First-principles data

Q: What does r²SCAN molecular dynamics give for the recoil ejection of AlF2 from the surface of rearranged form of amorphous Al2O3 with OH, then modified (added HF: 5.4 per nm²) (kick along the outward normal to the group AlF2 as a whole, which has 2 Al-O and 1 Al-F bonds to the surface and whose Al lies 1.29 Å below the highest atom, 1.11 nm² cell at 0 K, one trajectory after a recoil of 10.2 eV, the departing fragment being the kicked atoms with any ligands that hung on them, less any that have broken away) (remark: may be off, as the trajectory didn't conserve energy well; a learned potential made the glass)?
A: The spin moment integrated in the departing fragment's atomic spheres at 135.04 fs is 0.00 μB, the spin moment integrated in the departing fragment's atomic spheres at 165.04 fs is 0.00 μB, the spin moment integrated in the departing fragment's atomic spheres at 189.19 fs is 0.00 μB, the spin moment integrated in the departing fragment's atomic spheres at 221.09 fs is 0.00 μB and the spin moment integrated in the departing fragment's atomic spheres at 269.17 fs is 0.00 μB.

Task: estimate the r²SCAN molecular dynamics result for the recoil ejection of Si from the surface of bare (0001) surface of β-Si₃N₄ in a reconstructed form (kick 50° from the outward normal at a random open azimuth to the Si atom, which has 3 Si-N bonds to the surface and lies 0.66 Å below the highest atom, 1.50 nm² cell at 0 K, one trajectory after a recoil of 22.33 eV, the departing fragment being the kicked atoms with any ligands that hung on them, less any that have broken away).
Answer: spin moment integrated in the departing fragment's atomic spheres at 60.52 fs 0.01 μB, spin moment integrated in the departing fragment's atomic spheres at 71.24 fs 0.00 μB and spin moment integrated in the departing fragment's atomic spheres at 99.06 fs 0.09 μB